## Tl3PuCl6 in P21/c
r2SCAN+U results
plutonium site moment: 4.72 μB

## Ag2RhLa2 in C2/m, No. 12
DFT-r2SCAN results
electron occupation of the 5d subshell per lanthanum atom: 2.2
lanthanum 5d band centre (filled states only, Fermi level at zero): -2.01 eV
electron occupation of the 4f subshell per lanthanum atom: 0.2
lanthanum 4f band centre (filled states only, Fermi level at zero): -1.94 eV
electron occupation of the 4d subshell per rhodium atom: 8.4
rhodium 4d band centre (filled states only, Fermi level at zero): -2.16 eV

## Fe8Co in I4/mmm
DFT-r2SCAN results
Fe 3d contribution to N(EF) in states per eV per Fe atom: 0.68
Co 3d contribution to N(EF) in states per eV per Co atom: 0.29

## Zr5HfN5 in C2/m, No. 12
DFT-r2SCAN results
electron occupation of the 5d subshell per hafnium atom: 2.3
hafnium 5d band centre (filled states only, Fermi level at zero): -4.77 eV
electron occupation of the 4d subshell per zirconium atom: 2.6
zirconium 4d band centre (filled states only, Fermi level at zero): -3.29 eV
electron occupation of the 2p subshell per nitrogen atom: 4.1
nitrogen 2p band centre (filled states only, Fermi level at zero): -5.26 eV

## Zn3AuNi2Hf3 in P-62m, No. 189
DFT-r2SCAN results
density of states at the Fermi level: 0.56 per eV per atom

## La8FePd2 in C2/m
DFT-r2SCAN results
La 5d contribution to N(EF) in states per eV per La atom: 0.89
La 4f contribution to N(EF) in states per eV per La atom: 0.087
Fe 3d contribution to N(EF) in states per eV per Fe atom: 0.53
Pd 4d contribution to N(EF) in states per eV per Pd atom: 0.088

## ZnCu6Ge in P-6m2, No. 187
DFT-r2SCAN results
incompressibility: 148 GPa

## CuPd3Hf2 in P4mm, No. 99
DFT-r2SCAN results
unscreened Drude ħω_p: 4.17 eV
lowest principal unscreened plasma frequency: 3.45 eV
lowest-energy plasmon: 11.35 eV
solar absorptance at zero transmittance: 51 %
fraction of daylight transmitted by a 10-nm-thick film: 40 %
spectral width of the indefinite-permittivity range: 0.00 eV